First-principles data

[HSE12] TaRuNiCu (Pmmm, no. 47): density of electronic states g(E) within roughly 0.2 eV on either side of the Fermi level = 0.117 states/eV per atom
[r2SCAN+D3(BJ)] TiSTe (P6̄m2, no. 187), on the lattice of MoSTe: density of electronic states g(E) within roughly 0.2 eV on either side of the Fermi level = 0.896 states/eV per atom
[r2SCAN] SrAgBi (I4₁md, no. 109): density of electronic states g(E) within roughly 0.2 eV on either side of the Fermi level = 0.181 states/eV per atom
[WC] ZrTiNb2Si2 (P4mm): density of electronic states g(E) within roughly 0.2 eV on either side of the Fermi level = 0.501 states/eV per atom
[LDA+SOC] 3R-NbS₂ (R3m, no. 160), -0.5% biaxial strain in the (0001) plane: density of electronic states g(E) within roughly 0.2 eV on either side of the Fermi level = 0.919 states/eV per atom, Fermi velocity averaged over the Fermi surface = 2.317 10⁵ m/s
[optB88-vdW] LaZr2Zn (P4/mmm): density of electronic states g(E) within roughly 0.2 eV on either side of the Fermi level = 0.727 states/eV per atom, Fermi velocity averaged over the Fermi surface = 3.349 10⁵ m/s
[LDA] La₃SnC (I4mm, no. 107): density of electronic states g(E) within roughly 0.2 eV on either side of the Fermi level = 0.722 states/eV per atom
[PBEsol] LaPtGa₃ (I4mm, no. 107): density of electronic states g(E) within roughly 0.2 eV on either side of the Fermi level = 0.454 states/eV per atom, Hill-averaged shear modulus G_H = 38.30 GPa, modulus of elasticity (Hill average) = 101.8 GPa, elastic constant C11 = 140.5 GPa, elastic constant C12 = 65.62 GPa, elastic constant C13 = 84.11 GPa
[BEEF-vdW] LaGa₆Si (P4/mmm, no. 123), on the lattice of LaGa6Al (remark: doubtful): density of electronic states g(E) within roughly 0.2 eV on either side of the Fermi level = 0.427 states/eV per atom
[LDA+SOC] PrRuSi (P4/nmm, no. 129): density of electronic states g(E) within roughly 0.2 eV on either side of the Fermi level = 0.757 states/eV per atom
[HSE06] Ba₂TiMnSe₆ (P3̄m1, no. 164), +2.25% biaxial strain in the (0001) plane (remark: not the ground state): density of electronic states g(E) within roughly 0.2 eV on either side of the Fermi level = 0.090 states/eV per atom, spin polarisation of the electronic states near the Fermi level = 88.74 %, maximum site-projected spin moment = 3.706 Bohr magnetons, strain energy E_s = 6.553 meV atom⁻¹, average in-plane normal stress (+ tensile, − compressive) = 1.750 GPa
[PBEsol] AuFe₂Zn (P4/mmm, no. 123): density of electronic states g(E) within roughly 0.2 eV on either side of the Fermi level = 0.685 states/eV per atom, Fermi velocity averaged over the Fermi surface = 2.999 10⁵ m/s, spin polarisation of the electronic states near the Fermi level = -68.30 %, Hill-averaged shear modulus G_H = 68.86 GPa, modulus of elasticity (Hill average) = 182.5 GPa, elastic constant C11 = 220.4 GPa